crystal; case; method; remark; result
F2/Si(100)-p(2×2), clean surface with buckled dimers; coverage 0.85 per nm², reacted: split into 2 × F (on Si), 1 F-F bond opened; RPBE-D3//r2SCAN+rVV10; the same calculation in r2SCAN+rVV10 missed its lab check; ΔE_ads, reactive, from the gas phase (exothermic < 0) -8.82 eV
clean Ir(111) surface; "F atom (bonded to Mo, and to Ir of the surface; one of 3 alike) of intact adsorbed MoF6, coverage 0.98 per nm²"; RPBE ΔSCF on r2SCAN+rVV10 geometries; "not checked against measurements; partly dissociated, with a bond stretched by over 18%"; F 1s binding energy plus the adsorbate-free surface's work function minus the 1s binding energy of F bonded to Mo in gaseous MoF6 -4.55 eV